Calculated properties

Q: What does rev-vdW-DF2 give for O2 adsorbed on Ru(10-15) precovered with 8.9 O per nm² (1.35 nm² cell) (remark: the layer rearranges into a higher form than its reference, and a lower one may exist; the search may have missed a lower arrangement of the layer)?
A: The nearest-neighbour O_ads–Ru_surf distance is 1.95 angstrom and the r(O–O) within the adsorbate is 1.36 angstrom.